Calculated properties

SevenNet-0 (machine-learned potential) predicts that MgZn2O3 (Cmc21) (-3% uniaxial strain along [010]) has a strain energy per atom of 3.896 meV per atom and a uniaxial normal stress (compression negative) of -3.268 GPa. PET-OMat-S (machine-learned potential) gives PtNi (#187) (uniaxial strain ε = +1.2% along [0001]) a strain energy per atom of 1.450 meV per atom and a uniaxial normal stress (compression negative) of 2.875 GPa. optB88-vdW gives half-Heusler titanium cobalt antimonide (ε = +2.4% along [110], all other strain components zero) a strain energy per atom of 6.572 meV per atom and a uniaxial normal stress (compression negative) of 5.253 GPa. DFT (PBE) predicts that ZnTlGaO4 (R3m) (-1% uniaxial strain along [11-20]) has a strain energy per atom of 0.481 meV per atom and a uniaxial normal stress (compression negative) of -1.194 GPa. PET-OMAD-S (machine-learned potential) gives Zr₃Hf₄N₇ (#166) (+3% shear deformation between [0001] and [11̄00]) a strain energy per atom of 6.125 meV per atom and a shearing stress of 5.614 GPa. SevenNet-l3i5+D3(BJ) (machine-learned potential) predicts that ordered In₀.₂₅Al₀.₇₅As (#8) (uniaxial strain ε = -1% along [001]) has a strain energy per atom of 0.565 meV per atom and a uniaxial normal stress (compression negative) of -0.750 GPa. r2SCAN meta-GGA gives a sheet of HfSiTe (+0.5% biaxial strain in its plane) a strain energy per atom of 0.642 meV per atom and a mean normal membrane stress (tension positive) of 1.090 N/m. PET-OMat-S (machine-learned potential) predicts that Al₅Co (#10) ((001) biaxial strain, ε = -1%) has a strain energy per atom of 1.308 meV per atom and a mean in-plane stress (negative in compression) of -1.466 GPa. PET-OMAD-S (machine-learned potential) predicts that AlInScN₃ (#8) ((001) biaxial strain, ε = -2.4%) has a strain energy per atom of 12.01 meV per atom and a mean in-plane stress (negative in compression) of -6.383 GPa. DFT (PBE) gives WHfLi₂O₆ (#146) (ε = -4.5% along [0001], all other strain components zero) a strain energy per atom of 18.62 meV per atom and a uniaxial normal stress (compression negative) of -11.90 GPa. SevenNet-l3i5 (machine-learned potential) predicts that tetragonal zirconium(IV) oxide (under biaxial strain of -1.5% in the (001) plane, other dimensions fixed) has a strain energy per atom of 8.979 meV per atom and a mean in-plane stress (negative in compression) of -8.253 GPa. GFN1-xTB (tight binding) gives Sn2Si3Ge5 (C2) (-3% uniaxial strain along [100]) a strain energy per atom of 5.606 meV per atom and a uniaxial normal stress (compression negative) of -2.346 GPa. r2SCAN meta-GGA predicts that Bi2Ru2O7 (Fd-3m) (-1.5% biaxial strain in the (110) plane, other dimensions held) has a strain energy per atom of 8.895 meV per atom and a mean in-plane stress (negative in compression) of -7.398 GPa. MACE-MPA-0 (machine-learned potential) predicts that SnZr₃Hf₄ (#25) (uniaxial strain ε = -1% along [010]) has a strain energy per atom of 0.939 meV per atom and a uniaxial normal stress (compression negative) of -1.339 GPa. DFT (PBEsol) predicts that Zn₂Cd₃MgTe₆ (#156) ((0001) biaxial strain, ε = +2%) has a strain energy per atom of 5.738 meV per atom and a mean in-plane stress (negative in compression) of 1.465 GPa. r2SCAN meta-GGA predicts that Pt₄TiZr₃Si₄ (#6) ((001) biaxial strain, ε = +2%) has a strain energy per atom of 13.23 meV per atom and a mean in-plane stress (negative in compression) of 6.480 GPa. PET-OMAD-S (machine-learned potential) predicts that SnCu₃Ag₃Sb (#25) ((001) biaxial strain, ε = +2%) has a strain energy per atom of 4.466 meV per atom and a mean in-plane stress (negative in compression) of 1.877 GPa. PET-MAD-S 1.6 (machine-learned potential) gives rock-salt stannous telluride ((110) biaxial strain, ε = +1%) a strain energy per atom of 1.410 meV per atom and a mean in-plane stress (negative in compression) of 0.681 GPa. GFN1-xTB (tight binding) gives a freestanding sheet of MoSSe (uniaxial ΔL/L0 = +1% along the in-plane direction orthogonal to a shortest lattice vector) a strain energy per atom of 0.744 meV per atom and a uniaxial membrane stress (negative in compression) of 0.736 N/m. PET-MAD-S 1.6 (machine-learned potential) gives Pd₄Y₃ (#148) (ε = +4.5% along [0001], all other strain components zero) a strain energy per atom of 15.70 meV per atom and a uniaxial normal stress (compression negative) of 5.128 GPa. DFT (PBE) gives geikielite (MgTiO3) (R-3) (+2% biaxial strain in the (0001) plane) a strain energy per atom of 9.599 meV per atom and a mean in-plane stress (negative in compression) of 7.445 GPa. DFT (PBEsol) predicts that W₂CdMgO₆ (#31) (under biaxial strain of -3.6% in the (010) plane, other dimensions fixed) (remark: doubtful) has a strain energy per atom of 43.76 meV per atom. GFN1-xTB (tight binding) predicts that a sheet of WS2 (+2% biaxial strain in its plane) has a strain energy per atom of 9.981 meV per atom and a mean normal membrane stress (tension positive) of 2.586 N/m. r2SCAN meta-GGA predicts that Li2Cu2NCl (Immm) (+1.5% biaxial strain in the (010) plane, other dimensions held) has a strain energy per atom of 1.638 meV per atom and a mean in-plane stress (negative in compression) of 1.036 GPa.